First-principles data

Hf3Be in P63/mmc
functional: GGA-PBE
remark: doubtful: it includes the strain energy of another functional's geometry
energy of mixing from Be and Hf in the P63/mmc structure: 134.8 meV/atom

BeHf in Cmmm
functional: GGA-PBEsol
remark: doubtful: the cell and its end members may not have kept one structure
energy of mixing from Be and Hf in the P63/mmc structure: -91.48 meV/atom